Computed values

Si(111):H (one H per top Si atom) after 5.2 nm⁻² of the H is displaced by I, removal of one surface atom as SiI4(g), 1.15 nm² surface cell / rev-vdW-DF2//r2SCAN+rVV10 (remark: not checked against measurements; an upper bound) / removal energy (at the easiest site found, with any ligands taken from the surface) 6.64 eV
amorphous indium gallium zinc oxide with an atomic ratio of In:Ga:Zn = 2:2:1, O atom (of a hydroxyl; neighbours Zn at 2.01 Å (which has 4 O), In at 2.25 Å (5 O), In at 2.27 Å (6 O); H at 0.989 Å; 0.99 Å from the defect) at interstitial H (charge -1; as a hydroxyl; nearest metals Zn at 2.6 Å, In at 2.7 Å, In at 2.8 Å, In at 3.0 Å and Ga at 3.2 Å) / HSE06 ΔSCF on r2SCAN geometries (remark: a learned potential made the glass; metals trap two of the electrons, and in HSE06 such forms are almost never as stable as charge +1; includes a lasting rearrangement of the glass; without the cell's charged background, about 0.2 eV higher per unit of positive charge) / core-level O 1s binding-energy shift (relative to its element's mean in the defect-free film) 0.85 eV
the aqueous cleavage of the Si-N bond of SiF3-N(SiH3)2 (a cluster model of silicon nitride) by NH2OH (by its O), 3 further explicit waters, etchant at 1 mol/L, associative path / ωB97M-V/SMD//B3LYP-D4 (remark: this method missed its lab check; ωB97M-V's Si-N barriers are far below those from measured etch rates) / gas-phase electronic part of the Gibbs energy barrier at 25 °C 44.8 kJ/mol / continuum solvation part of the Gibbs energy barrier at 25 °C 25.4 kJ/mol / zero-point part of the Gibbs energy barrier at 25 °C -14.8 kJ/mol / thermal enthalpy part of the Gibbs energy barrier at 25 °C -0.7 kJ/mol / entropic (-TΔS) part of the Gibbs energy barrier at 25 °C 2.3 kJ/mol
amorphous InGaZnO4 with one O atom replaced by F, first shell of the O site before the defect is introduced: Ga at 1.82 Å, Zn at 2.01 Å, In at 2.11 Å / DD-PBE0 (remark: a learned potential made the glass; not checked against measurements; one site in one model; the ion has left its site, so it's more like an interstitial near a neutral vacancy) / transition level below conduction band (+1/-1) 0.05 eV
amorphous TiO2 with 4.1 OH per nm², reaction O-H* + Ru(EtCp)2 → O-Ru(EtCp)* + EtCpH (Ru(EtCp)2 = bis(ethylcyclopentadienyl)ruthenium) at a full inhibitor layer of 3-hexyne (bound by hexyne + H* → C6H11*; 2.7 per nm²), 1.46 nm² cell / r2SCAN+rVV10 (remark: not checked against measurements; one patch of a glass that a learned potential made) / reaction energy (from the separated reactants to the adsorbed products) 2.23 eV
clean ruthenium (0001) surface, reaction C4H11OSi* + H2O → SiMe3(OMe) + OH* at a full inhibitor layer of methoxytrimethylsilane (bound by SiMe3(OMe) → SiC4H11O* + ½ H2; 2.5 per nm²), 10 Pa gas pressure, 1.57 nm² cell / transition-state theory on optB88-vdW//r2SCAN+rVV10 (remark: r2SCAN+rVV10 missed its lab check on layers' densities and losses; some of the layer's molecules broke further as it was packed) / log10 of the reverse rate constant in s⁻¹ (250 °C) 5.9 / Arrhenius activation energy of desorption of the gaseous product (250 °C) 0.80 eV / log10 of the rate constant of desorption of the gaseous product in s⁻¹ (250 °C) 10.7 / log10 of the reaction probability per collision (250 °C) -6.2
short-circuited Pt/PbTiO3/Pt heterostructure (tetragonal P4mm film, all layers (001)-oriented), 17 cation planes thick, ending in PbO, fcc Pt strained to fit the film, single domain, with Ba in place of all the outermost cations at its top interface, polarized toward the top interface, planes counted from the interface that the polarization points away from / r2SCAN+rVV10 (remark: not checked against measurements) / mean cation Bader charge in cation plane 1 1.41 e / mean cation Bader charge in cation plane 2 2.30 e / mean cation Bader charge in cation plane 3 1.43 e / mean cation Bader charge in cation plane 4 2.30 e / mean cation Bader charge in cation plane 5 1.43 e / mean cation Bader charge in cation plane 6 2.30 e
amorphous InZnO_x (In/Zn = 2/1), O atom (bonded to 1 In and 2 Zn; 3.51 Å from the defect) at an O vacancy (charge 0; the missing O was bonded to 2 In and 2 Zn; nearest metals In at 1.7 Å, Zn at 2.2 Å, In at 2.4 Å, Zn at 2.6 Å and Zn at 3.3 Å) / HSE06 on r2SCAN geometries (remark: such values missed their lab check; a learned potential made the glass) / quadrupole coupling C_Q of ¹⁷O 5.25 MHz